CaPdAl intermetallic (#57) (r2SCAN-relaxed structure, c < a < b) was studied in PBEsol + Boltzmann transport with a constant mean free path (remark: the same calculation in r2SCAN missed its lab check; so anisotropic that a polycrystal's value can lie far from the mean), where its Hall carrier density at 295 K from the absolute value of the average Hall coefficient equals 1.49 ×10²² cm⁻³ and its μH/λ at 295 K (mean free path λ in nm) equals 2.15 cm² V⁻¹ s⁻¹.
Within optB88-vdW//rev-vdW-DF2, the (101) face of rhodium silicide RhSi (#62) (outer planes as cut: Si/Si/Si/Si at depths of 0.0/0.5/1.6/2.0 Å, axes: 5.6 × 3.1 × 6.4 Å) (remark: not checked against measurements; the surface reconstructs far from this termination) is found to have a surface energy σ (at mid-range chemical potentials) of 2.60 J m-2.
Within scalar-relativistic r²SCAN, an isolated neutral S–Ta atom pair (pair potential normalized to the Coulomb repulsion of the bare nuclei, lowest electronic state obtained) (remark: not checked against measurements) is found to have a screening function φ(0.6 Å) of 0.0313, a screening function φ(0.7 Å) of 0.0215 and a screening function φ(0.8 Å) of 0.0151.
Within DFT-r2SCAN, V_Si near the interface of Si₀.₇₅Ge₀.₂₅ grown pseudomorphically on Si(001) (3.4 Å into the Si₀.₇₅Ge₀.₂₅ from interface 1, site bonded to 4 Si) (remark: one site in one model; shallow levels aren't counted; a nearby site is lower; a lower state of another sort isn't counted) is found to have an equilibrium charge state with EF = E_VBM of Si₀.₇₅Ge₀.₂₅ of 0.00 e and a charge state with the lowest formation energy for EF at the CBM of Si₀.₇₅Ge₀.₂₅ of -2 e.
Within r²SCAN+rVV10, the reaction [C2H3O2]* + Hf(NMe2)4 → NMe2* + [C2H3O2]Hf(NMe2)3* (Hf(NMe2)4 = tetrakis(dimethylamido)hafnium) at a full inhibitor layer of acetic acid (bound by AcOH → C2H3O2* + ½ H2; 5.6 per nm²), less one molecule per cell, on bare TiN(100) (1.78 nm² cell) (remark: not checked against measurements; its electronic state is in doubt) is found to have an Ea from the adsorbed state of 0.91 eV.
Within rev-vdW-DF2//r²SCAN+rVV10, MoOF4 adsorbed on a full inhibitor layer of butanethiol (bound by BuSH → C4H9S* + ½ H2; 5.9 per nm²) on bare Mo(110) (1.54 nm² cell) (remark: not checked against measurements; it binds more strongly between the inhibitors; the adsorbed precursor is ionized, so this holds only at about one per cell) is found to have a molecular adsorption energy (negative if bound) of -1.04 eV.
Within r²SCAN ΔSCF on HSE06 geometries, an O atom (bonded to 3 Hf at 2.12 to 2.34 Å; 3.5 Å from the defect's centre; 2.1 Å into the amorphous HfO2 from the interface) at an O vacancy (charge +2; 4.4 Å into the amorphous HfO2 from the interface) in a stack of amorphous In₃GaZn₂O₈ with an amorphous HfO₂ overlayer (remark: atoms' shifts narrowly missed their lab check; one small model of the interface; includes a wider rearrangement of the stack; atoms move off their sites; the defect has rebonded away from its first site) is found to have a XPS binding-energy shift of O 1s from the same atom's defect-free value of 1.06 eV.
Within transition-state theory on rev-vdW-DF2//r²SCAN+rVV10, the reaction OH* + Hacac → acac* + H2O (Hacac = acetylacetone (enol)) on W native oxide, modeled as a-WO₃ with 4.1 OH/nm² (1.46 nm² supercell, gas pressure 10 Pa) (remark: not checked against measurements; one patch of a glass that a learned potential made; other bonds change too; with estimated vibrations) is found to have a −kB d ln k_des/d(1/T) of the gaseous product at 250 °C of 0.43 eV and a log10 of the desorption rate constant of the gaseous product in s⁻¹ at 250 °C of 12.3.